First-principles data

| Formula | Symmetry | Method | Remark | Result |
|---|---|---|---|---|
| Na2CdGe2S6 | Cc, no. 9 | r²SCAN | signs depend on the cell's orientation | piezoelectric stress coefficient e11 0.11 C/m2; piezoelectric stress coefficient e12 -0.03 C/m2; piezoelectric stress coefficient e13 0.18 C/m2; piezoelectric stress coefficient e15 0.05 C/m2; piezoelectric stress coefficient e24 0.05 C/m2; piezoelectric stress coefficient e26 -0.13 C/m2 |
| Gd2Ge2O7 | P41212, no. 92 | r2SCAN and HSE06 | signs depend on the cell's orientation | piezoelectric stress coefficient e14 -0.07 C/m2 |
| AgMg2InS4 | I-42m, no. 121 | r²SCAN | signs depend on the cell's orientation | piezoelectric stress coefficient e14 -0.27 C/m2; piezoelectric stress coefficient e36 -0.30 C/m2 |
| SnV3O9 | Cc, no. 9 | r2SCAN+U and HSE06 | signs depend on the cell's orientation | piezoelectric stress coefficient e31 -0.04 C/m2; piezoelectric stress coefficient e32 -0.05 C/m2; piezoelectric stress coefficient e33 0.04 C/m2; piezoelectric stress coefficient e35 0.01 C/m2 |
| Mg2ScWO6 | P1, no. 1 | r2SCAN+U and HSE06 | signs depend on the cell's orientation | piezoelectric stress coefficient e11 0.25 C/m2; piezoelectric stress coefficient e12 0.31 C/m2; piezoelectric stress coefficient e13 0.26 C/m2; piezoelectric stress coefficient e14 -0.10 C/m2; piezoelectric stress coefficient e15 0.68 C/m2; piezoelectric stress coefficient e16 -0.49 C/m2 |
| CdZn4Se5 | I-4m2 | r²SCAN | signs depend on the cell's orientation | piezoelectric stress coefficient e15 -0.07 C/m2; piezoelectric stress coefficient e31 -0.03 C/m2 |
| SrRuIrO6 | P312, no. 149 | r2SCAN and HSE06 | signs depend on the cell's orientation | piezoelectric stress coefficient e14 0.10 C/m2; piezoelectric stress coefficient e22 -0.29 C/m2 |
| CuZn3InS5 | P1, no. 1 | r²SCAN | signs depend on the cell's orientation | piezoelectric stress coefficient e21 0.01 C/m2; piezoelectric stress coefficient e22 0.00 C/m2; piezoelectric stress coefficient e23 -0.01 C/m2; piezoelectric stress coefficient e24 0.00 C/m2; piezoelectric stress coefficient e25 0.00 C/m2; piezoelectric stress coefficient e26 -0.11 C/m2 |
| Mn3VSe4 | P-43m, no. 215 | r2SCAN+U+rVV10 and HSE06 | signs depend on the cell's orientation | piezoelectric stress coefficient e15 -0.12 C/m2; piezoelectric stress coefficient e22 0.04 C/m2; piezoelectric stress coefficient e31 -0.02 C/m2; piezoelectric stress coefficient e33 -0.04 C/m2 |
| Mg4MnTe5 | I-4, no. 82 | r2SCAN+rVV10 and HSE06 | signs depend on the cell's orientation | piezoelectric stress coefficient e14 0.11 C/m2; piezoelectric stress coefficient e15 0.08 C/m2; piezoelectric stress coefficient e31 0.08 C/m2; piezoelectric stress coefficient e36 0.11 C/m2 |
| Ba4SbAsO | I4mm, no. 107 | r2SCAN+rVV10 and r2SCAN | signs depend on the cell's orientation | piezoelectric stress coefficient e15 0.10 C/m2; piezoelectric stress coefficient e31 -0.06 C/m2; piezoelectric stress coefficient e33 0.40 C/m2 |
| NaAg(NO2)2 | Fdd2 | r²SCAN | signs depend on the cell's orientation | piezoelectric stress coefficient e15 -0.09 C/m2; piezoelectric stress coefficient e24 0.03 C/m2; piezoelectric stress coefficient e31 0.04 C/m2; piezoelectric stress coefficient e32 -0.04 C/m2; piezoelectric stress coefficient e33 -0.02 C/m2 |